## Ti$_{2}$NbSi$_{6}$ (space group #21), neutral H$_\text{i}$, 36-atom supercell, referenced to the pure elements
MS-PBEl results
remark: doubtful: it includes the strain energy of another functional's geometry
defect formation energy: 0.3 eV

## yttrium tantalate (space group #109), (110) face, t$_{film}$ = 4.9 Å
HSE06 hybrid DFT results
electron affinity: 2.8 eV

## Mg$_{5}$ZnGe$_{3}$O$_{12}$ (space group #1)
PBEsol+D3(BJ) results
mean electron mass: 0.37 electron masses

## YScGe$_{2}$ (space group #26), (010) face, t$_{film}$ = 5.6 Å
HSE12 results
remark: doubtful: it includes the strain energy of another functional's geometry
surface energy: 1.5 J/m²

## SrInGaO$_{4}$ (space group #74)
HSE06 hybrid DFT results
computed band gap: 3.4 eV

## Pb$_{2}$CdS$_{3}$ (space group #71), (001) face, t$_{film}$ = 12.1 Å
LAK results
remark: doubtful: it includes the strain energy of another functional's geometry
surface energy: 0.3 J/m²

## FeAl3Si2 (space group Pbcn)
r2SCAN+rVV10 results
energy of formation: -0.2 eV per atom

## Ca$_{3}$Ni$_{2}$Ga$_{3}$ (space group #12), (010) face, t$_{film}$ = 10.2 Å
r2SCAN+rVV10 results
surface energy: 1.4 J/m²